Computed values

DFT (PBEsol) predicts that TiNb4C2N3 in R-3m (at 5 GPa) has a cell volume per atom of 10 Å3/atom.

MACE-MPA-0 (machine-learned potential) predicts that Sn2V3Nb3 in R32, #155 has a lowest zone-center optical phonon frequency (negative if imaginary) of 76.23 cm⁻¹.

PBE+D3(BJ) gives NbSSe in P-3m1, #164 an average DOS within approximately ±0.2 eV of the Fermi level of 0.889 states/eV per atom.

PET-MAD-S 1.6 (machine-learned potential) gives Ti2Nb3Mo3 in Pmm2 a cell volume per atom of 17 Å3/atom.

DFT (PBEsol) gives ordered MgS0.875Se0.125 in P3m1, #156 a CBM effective mass of 0.25 m₀.

rev-vdW-DF2 predicts that ordered Mo0.5W0.5Se1.25Te0.75 in P3m1, #156 has an E_f of -0.4 eV per atom.

RPBE gives Co3VN in Pm-3m, #221 ((001) biaxial strain, ε = +1%) an average DOS within approximately ±0.2 eV of the Fermi level of 1.010 states/eV per atom, a near-EF spin polarization of 35.56 % and a largest local spin magnetic moment μ_spin of 1.412 μB.

SevenNet-0 (machine-learned potential) predicts that Ga2Ni2ZrSr in Imm2, #44 (under 0.5 GPa) has a cell volume per atom of 19 Å3/atom.